Calculated properties

Ge(100)-(2×1), with one H on each dimer atom, etch step (*Ge)2(*GeH)Ge• + CH2F2(g) → (*Ge)2(*GeH)GeF + CH2F(g) (the dangling bond taking F from CH2F2), 1.28 nm² cell | r2SCAN+rVV10 | length of the new Ge-F bond in the product 1.77 Å